DFT results

When NiAs-type magnesium selenide is calculated with DD-r2SCANH, the calculated lowest direct bandgap is 4.125 eV. In the lab, MgSe (zinc blende, F-43m) shows a band gap of 4.05 eV (300 K).
We ran r²SCAN on CaIn2SnO6 (space group R3) (+1.5% biaxial strain in the (10-10) plane) (remark: without LO-TO splitting) and found that its maximum zone-center phonon frequency (no LO-TO splitting) is 604 cm⁻¹.
When LaPd2Ga (space group R-3m) is calculated with GGA-PBEsol, the density of states N(E) averaged over approximately EF ± 0.2 eV is 0.520 states/eV per atom, the average Fermi velocity is 5.515 10⁵ m/s, the GH is 31.65 GPa, the Young's modulus (Voigt–Reuss–Hill average) is 85.43 GPa, the stiffness matrix element C11 is 159.6 GPa and the stiffness matrix element C12 is 79.66 GPa.
When CoNi2Cu3Sn6 (space group R-3) is calculated with GGA-PBEsol, the bulk modulus K is 113 GPa.